formula	symmetry	theory	remark	magnetization M [μ_B/atom]	measured
CaY6ZrCON6	P4/mmm	r2SCAN+rVV10	-	0.0	-
SrY3Si4	#11	r²SCAN	-	0.0	-
Sc2O2(SeO3)	#14	r²SCAN	-	0.0	-
Ti3Au2C2Sb	#160	r²SCAN	-	0.0	-
Zr2N3H2	R-3m	r2SCAN+D4	-	0.0	-
Ac2GaAlO6	Fm-3m	PBEsol	-	0.0	-
Mg2Ti2Pt3	#139	PBEsol	-	0.0	-
AuAs11S12Br12	P1	HSE06+D3	the magnetic order is undecided	0.1	-
PtAg	#187	PBEsol	-	0.0	-
Ca3MoO6	#167	r2SCAN+U	-	0.0	-
GeP3	#166	r2SCAN+rVV10	-	0.0	-
Ga3AsP2	Cmc21	HSE06+D3	-	0.0	-
Pt13Ag2Au3B2	#157	r²SCAN	-	0.0	-
GaSiHSe	#62	r²SCAN	-	0.0	-
WAl6	#63	PBEsol	-	0.0	-
Na2Cu2MgZnTe4	#6	r²SCAN	-	0.0	-
La16TbIr15O48	#1	r2SCANh	4f moments left out	0.0	-
Ti8Pt8Ge4Si3Sb	I-4m2	r²SCAN	-	0.0	-
Bi5Ir3Mo12O48	#1	r²SCAN	-	0.0	-
Pd5Hg	#8	LDA	-	0.0	-
TaW3	#71	r²SCAN	-	0.0	-
ScIn(NH2)S2Cl	#11	HSE06+D3	-	0.0	-
La7NiThTa7O32	#1	r2SCANh	-	0.0	-
CuZn2ScS4	#121	HSE06	-	0.0	-
LaPrSn6	#225	r²SCAN	4f moments left out	0.0	-
Zn8SeS7	Pm	r2SCAN+rVV10	-	0.0	-
NaReN2	#160	r²SCAN	-	0.0	-
CdI2-type GeI2	P-3m1	HSE06	-	0.0	-
Sc6Ni5	#71	r²SCAN	-	0.0	-
Sr2IrO4	#64	SCAN	-	0.0	Sr2IrO4 (I41/acd): saturation moment per atom = 0.02 μB (weak ferromagnetic net moment from canted spins)
Sr2Ni9B	#191	r²SCAN	the magnetic order is undecided	0.3	-
Sr3ZrSi2O9	#164	r²SCAN	-	0.0	-